Computed values

| compound | symmetry | functional | remark | ΔE_mix vs. Cm Mg2GeO2Se2 and Cm Mg2SnO2Se2 [meV atom⁻¹] |
|---|---|---|---|---|
| ordered Mg2Sn0.5Ge0.5O2Se2 | No. 8 | GGA-PBEsol | doubtful: the cell and its end members may not have kept one structure | -18.23 |